DFT results

Task: estimate the PBEsol result for Cs₂WOBr₂Cl₃ [Fmm2] (remark: doubtful: the average over energy may be far from the value at the Fermi level itself, and can even change the other way).
Answer: N(E) within ~0.4 eV of EF 0.278 states/eV per atom

Task: estimate the PBEsol result for ordered Hf₀.₅Zr₀.₅NbN₂ [P3m1].
Answer: V/N 11.0 A^3/atom

Q: What does PBEsol give for a (11-20) film of Ag5Al (about 9 Å thick ({110} on the underlying cubic axes), with Pd for the outermost Ag)?
A: The avg. NN distance rNN is 2.643 Å and the thickness t measured between outermost atomic centres is 7.188 Å.

Task: estimate the HSE06 result for the point defect Zn_{Mg} in MgZrPtPd [F4̄3m] (sublattice concentration 1/8).
Answer: energy of substitution 0.29 eV

Task: estimate the LDA result for tetragonal BaO₂ [I4/mmm].
Answer: calculated electronic band gap 1.96 eV

Q: What does r²SCAN+D3(BJ) give for the neutral point defect Va_{S} (site 2 of 4) in TaTi₂SnS₈ [C2/m] (simulation box of 24 atoms)?
A: The N(E) within ~0.4 eV of EF is 0.539 states/eV per atom.

Q: What does PBEsol give for the (010) facet of SrHOBr [C2/m] (8.5 Å thick film)?
A: The ionisation energy is 5.93 eV.

Task: estimate the LDA result for the (100) facet of ThCr2Si2-type NpFe₂Ge₂ (4.0 Å thick film).
Answer: electron work function 4.53 eV

Q: What does r²SCAN give for CoNi₄Si₁₀ [C2/m]?
A: The unit cell dimension a is 6.565 Å, the cell length b is 3.790 Å and the cell parameter along the c axis is 15.62 Å.

Task: estimate the HSE06 result for the point defect Si_{B} in RbBC₄N₄ [I4₁/a] (sublattice concentration 1/4) (remark: doubtful: it includes the strain energy of another functional's geometry).
Answer: energy of substitution 2.90 eV

Q: What does r²SCAN give for the (110) facet of TiV₂Ir [Ama2] (9.8 Å thick film)?
A: The surface energy is 3.06 J/m2.

Task: estimate the PBEsol result for Pt₄NiCu₄ [I4/mmm].
Answer: V/N 13.0 A^3/atom

Q: What does PBEsol give for HfFeIrGa [F4̄3m]?
A: The N(E) within ~0.2 eV of EF is 0.147 states/eV per atom, the VRH shear modulus G is 101.4 GPa, the VRH-averaged elastic modulus E is 263.7 GPa, the elastic tensor component C11 is 339.1 GPa, the elastic tensor component C12 is 161.2 GPa and the elastic tensor component C44 is 110.6 GPa.

Task: estimate the r²SCAN+SOC result for Rh₂Ga₂Ge [P3̄m1].
Answer: N(E) within ~0.4 eV of EF 0.481 states/eV per atom

Q: What does rMS-RPBEl give for the point defect Li_{Ga} in ZrTiZnGa [I4̄m2] (20% Li doping)?
A: The N(E) within ~0.4 eV of EF is 0.766 states/eV per atom.

Task: estimate the HSE06 result for the (100) facet of ordered Cd₀.₂Zn₀.₈Te [I4̄] (14.6 Å thick film).
Answer: ionisation energy 5.78 eV

Task: estimate the HSE06 result for Sc₃AsSeS [Imm2].
Answer: N(E) within ~0.4 eV of EF 0.368 states/eV per atom, VRH shear modulus G 58.56 GPa, VRH-averaged elastic modulus E 145.8 GPa, ΔH_mix relative to Sc₃AsSe₂ (Immm) and Sc₃AsS₂ (Immm) 4.015 meV per atom, Hill-averaged Poisson ratio 0.245 and speed of sound (longitudinal, polycrystalline) 6.142 km s⁻¹

Task: estimate the HISS result for an ultrathin sheet of YFeF₆ [C2/m] (N = 2 layers).
Answer: net spin moment 0.62 Bohr magnetons per atom

Task: estimate the HISS result for the (001) facet of V₂W₅ [C2/m] (6.9 Å thick film).
Answer: electron work function 3.93 eV

Task: estimate the PBEsol result for La3As2S [Immm].
Answer: compression modulus 77 GPa

Task: estimate the HSE06 result for ordered Cd₀.₅Zn₀.₅Te [Pmc2₁].
Answer: V/N 32.0 A^3/atom

Q: What does PBEsol give for MgSc₃In₂ [P3̄m1] (remark: without LO-TO splitting)?
A: The highest Γ-point phonon frequency is 264 1/cm.

Task: estimate the HSE12s result for the (100) facet of PbTi₂O₅ [Pmmn] (5.6 Å thick film).
Answer: calculated electronic band gap 4.17 eV

Q: What does HSE06 give for β-MoGe₂ [I4/mmm]?
A: The N(E) within ~0.4 eV of EF is 0.116 states/eV per atom.

Task: estimate the HSE06 result for the point defect Al_{Pb} in La₂Pd₂Pb [P4/mbm] (sublattice concentration 1/6) (remark: doubtful: it includes the strain energy of another functional's geometry).
Answer: energy of substitution 0.51 eV

Q: What does LDA give for the (100) surface of CeCu2Si2 [I4/mmm] (8.1 Å film)?
A: The N(E) within ~0.2 eV of EF is 2.728 states/eV per atom.

Q: What does GAM give for the neutral point defect Va_{Mo} in MoCo₂Al [P4/mmm] (simulation box of 32 atoms)?
A: The N(E) within ~0.4 eV of EF is 0.807 states/eV per atom.

Q: What does PET-OMat-S (machine-learned potential) give for CoPtNi₂SiGe [Imm2]?
A: The polycrystalline transverse sound velocity is 2.287 km s⁻¹ and the elastic Debye temperature θD is 329.2 K.

Task: estimate the r²SCAN result for the (110) surface of Sc3Te2Se2 [C2/m] (7.4 Å film).
Answer: calculated electronic band gap 0.00 eV

Q: What does HSE06 give for the (100) surface of SrAu4ZnIn [I-4m2] (10.6 Å film) (remark: doubtful)?
A: The N(E) within ~0.2 eV of EF is 0.257 states/eV per atom.

Q: What does r²SCAN+rVV10 give for the neutral point defect Va_{Mo} (site 2 of 2) in Mo₃VTe₈ [Imm2] (simulation box of 24 atoms)?
A: The N(E) within ~0.4 eV of EF is 0.427 states/eV per atom, the degree of spin polarisation around EF is 23.71 %, the net μ_spin per cell is 2.623 μ_B and the maximum spin magnetic moment on a single atom is 1.279 μ_B.

Task: estimate the PBEsol+DMFT result for BaCuTeO₆ [P312].
Answer: maximum dynamically screened moment of a d shell in the paramagnetic state 0.244 μ_B, maximum equal-time d-shell moment 0.977 μ_B and effective mass enhancement 1.254